DFT results

SrV₂O₄ [#59] was studied in r2SCAN+U, where its average Bader charge of Sr equals 1.62 e, its average Bader charge of V equals 1.90 e and its average Bader charge of O equals -1.36 e.
SrRh₄Ge₆ [#121] was studied in r²SCAN, where its calculated electronic band gap equals 0.00 eV.